We ran r²SCAN+rVV10 on HfZnP (hafnium zinc phosphide) in P2_1/m and found that its density is 9.07 g/cm³, its energy above competing phases is 58 meV/atom, its cohesive energy is 4.88 eV/atom and its states at Fermi level is 0.26 per eV per atom.
We ran r2SCAN on Ga2ZrO5 (gallium zirconium oxide) in P2/c and found that its density is 6.15 g/cm³, its energy above competing phases is 47 meV/atom and its cohesive energy is 5.86 eV/atom.